Calculated properties

Task: estimate the harmonic transition-state theory on optB88-vdW//rev-vdW-DF2 result for the loss of one O atom from adsorbed MoO2 to the Mo(110) surface, leaving MoO* and O*, at a carbon precoverage of 7.1 atoms per nm² (1.12 nm² of surface per periodic cell) (remark: the same calculation in rev-vdW-DF2 missed its lab check on clean surfaces' barriers; the surface itself rearranges; the layer rearranges into a higher form than its reference, and a lower one may exist; the layer rearranges into a lower form than its reference; the layer has a lower arrangement that the search missed; the search may have missed a lower arrangement of the layer; may include a further rebuilding of the surface).
Answer: log10 of the backward rate constant in s⁻¹ (300 °C, per site at unit coverages) -4.8